interstitial carbon just below the rhodium (110) surface, C areal density 1.6 nm⁻², energetically preferred site in the top 2.15 Å of the solid / RPBE on rescaled rev-vdW-DF2 geometries (remark: the same calculation in rev-vdW-DF2 missed its lab check on pure metals) / absorption energy (μ_C = E(CH4) − 2 E(H2), gas-phase references, exothermic negative): 1.99 eV / energy relative to the adsorbed state C*: 0.54 eV